Calculations on a (100)-oriented surface of VNi7Si16 (No. 225) with r2SCAN meta-GGA yield a work function of 4.76 eV.
With r2SCAN meta-GGA, we obtain for a (112)-oriented surface of Pd8AgAu2 (No. 12) a work function of 5.19 eV.
Calculations on a (111)-oriented surface of Y2AgS (No. 63) with r2SCAN meta-GGA yield a work function of 3.11 eV.
With r2SCAN meta-GGA, we obtain for a (010)-oriented surface of Sc2SiAs (No. 63) a work function of 4.33 eV.
Calculations on a (310)-oriented surface of Ti3InN (No. 221) with r2SCAN meta-GGA yield a work function of 3.73 eV.
Calculations on a (11-20)-oriented surface of Ir3Te8 (No. 148) with r²SCAN+rVV10 yield a work function of 4.92 eV.
With r²SCAN+rVV10, we obtain for a (01-12)-oriented surface of Sb3S2 (No. 166) a work function of 4.88 eV.
Calculations on a (111)-oriented surface of UHfNb2C4 (No. 10) with r2SCAN meta-GGA yield a work function of 3.00 eV.
Calculations on a (110)-oriented surface of Sr3CdO (No. 123) with r²SCAN+rVV10 yield a work function of 2.57 eV.
Calculations on a (001)-oriented surface of PdTlAs (No. 129) with r2SCAN meta-GGA yield a work function of 3.49 eV.
With r²SCAN+rVV10, we obtain for the (20-3) surface of Th4Ge3N2 (C2/m) a work function of 3.68 eV.
Calculations on a (211)-oriented surface of L12 TaRh3 with r2SCAN meta-GGA yield a work function of 4.49 eV.